{"compound": "chalcopyrite CdSb₂Si(110)", "system": "4.5 Å film", "method": "WC", "E_vac − E_CBM [eV]": 4.26}